DFT results

DFT (r2SCAN) predicts that MgAuZn₄ (F4̄3m, no. 216) has a DOS(EF) (with SOC) of 0.36 per eV per atom.
DFT (r2SCAN) gives MnIr3 (Cmmm) a DOS(EF) (with SOC) of 0.87 per eV per atom and a cohesive energy including spin-orbit coupling of 5.85 eV/atom.
DFT (r2SCAN) predicts that Ti₆ZnSn (Pm3̄, no. 200) has a DOS(EF) (with SOC) of 1.06 per eV per atom.
DFT (r2SCAN) predicts that G-phase Ta₆Ni₁₆Ge₇ has a DOS(EF) (with SOC) of 0.63 per eV per atom.
DFT (r2SCAN) gives Pa₂Os₃Si (R3̄m, no. 166) a DOS(EF) (with SOC) of 0.97 per eV per atom.
DFT (r2SCAN) gives Ti₆AuGa (Pm3̄, no. 200) a DOS(EF) (with SOC) of 1.01 per eV per atom.
DFT (r2SCAN) predicts that Y₃TaPt₁₂ (P4/mmm, no. 123) has a DOS(EF) (with SOC) of 0.47 per eV per atom and a cohesive energy including spin-orbit coupling of 6.05 eV/atom.
DFT (r2SCAN) gives Ta₃MoFe₂ (P4/mmm, no. 123) a DOS(EF) (with SOC) of 0.65 per eV per atom.
DFT (r2SCAN) predicts that U₆CN₅ (C2/m, no. 12) has a DOS(EF) (with SOC) of 0.85 per eV per atom.
DFT (r2SCAN) predicts that Sc5CoAu2 (Pbam) has a DOS(EF) (with SOC) of 0.63 per eV per atom.
DFT (r2SCAN) gives Zr4SnSi (P4/mcc) a DOS(EF) (with SOC) of 0.45 per eV per atom.
DFT (r2SCAN) predicts that Ir₂InGa₂ (P4/mbm, no. 127) has a DOS(EF) (with SOC) of 0.28 per eV per atom.
DFT (r2SCAN) gives YPdSn (Pnma, no. 62) a DOS(EF) (with SOC) of 0.43 per eV per atom.
DFT (r2SCAN) gives Hf₂AsN (P6₃/mmc, no. 194) a DOS(EF) (with SOC) of 0.14 per eV per atom.
DFT (r2SCAN) predicts that MgPdAu (Cm, no. 8) has a DOS(EF) (with SOC) of 0.24 per eV per atom.
DFT (r2SCAN) gives Pd₅AgBi₂ (I4/mmm, no. 139) a DOS(EF) (with SOC) of 0.41 per eV per atom.
DFT (r2SCAN) gives NiPdPt₄ (P4/mmm, no. 123) a DOS(EF) (with SOC) of 1.18 per eV per atom.
DFT (r2SCAN) gives VW (P4/nmm, no. 129) a DOS(EF) (with SOC) of 0.88 per eV per atom and a cohesive energy including spin-orbit coupling of 6.17 eV/atom.
r²SCAN+rVV10 gives Ba5PtSb2 (Pnma) a DOS(EF) (with SOC) of 0.43 per eV per atom.
DFT (r2SCAN) gives YPd₁₄Au (P4/mmm, no. 123) a DOS(EF) (with SOC) of 1.28 per eV per atom.
DFT (r2SCAN) gives MnNi₅Pt₆ (Cmmm, no. 65) a DOS(EF) (with SOC) of 0.93 per eV per atom and a cohesive energy including spin-orbit coupling of 4.97 eV/atom.
DFT (r2SCAN) gives Tl₂CuGeCl₆ (Fm3̄m, no. 225) a DOS(EF) (with SOC) of 0.13 per eV per atom.
DFT (r2SCAN) gives Ti₁₂PtSn₃ (Pmmm, no. 47) a DOS(EF) (with SOC) of 0.76 per eV per atom.
DFT (r2SCAN) predicts that ordered Y₃GeTe₀.₅S₁.₅ (C2/m, no. 12) has a DOS(EF) (with SOC) of 0.28 per eV per atom.
DFT (r2SCAN) predicts that Y4Pt3Zn (Imm2) has a DOS(EF) (with SOC) of 0.67 per eV per atom and a cohesive energy including spin-orbit coupling of 5.22 eV/atom.
DFT (r2SCAN) predicts that V₈Cr₂Ir (C2/m, no. 12) has a DOS(EF) (with SOC) of 0.84 per eV per atom and a cohesive energy including spin-orbit coupling of 4.79 eV/atom.
DFT (r2SCAN) gives MnPd₇As₂Te₂ (I4/mmm, no. 139) a DOS(EF) (with SOC) of 0.38 per eV per atom.
DFT (r2SCAN) predicts that Sc₂Mg₂Hf₃ (Cmmm, no. 65) has a DOS(EF) (with SOC) of 1.10 per eV per atom and a cohesive energy including spin-orbit coupling of 4.16 eV/atom.
DFT (r2SCAN) gives RhPd₃Pt₃ (R3̄, no. 148) a DOS(EF) (with SOC) of 1.22 per eV per atom.
r²SCAN+rVV10 gives La₃Pd₃Bi₄ (I4̄3d, no. 220) a DOS(EF) (with SOC) of 0.75 per eV per atom.
DFT (r2SCAN) gives Eu₂MgReO₆ (P2₁/c, no. 14) a DOS(EF) (with SOC) of 0.73 per eV per atom.
DFT (r2SCAN) gives V₂Ni₈Pt (C2/m, no. 12) a DOS(EF) (with SOC) of 0.96 per eV per atom and a cohesive energy including spin-orbit coupling of 4.81 eV/atom.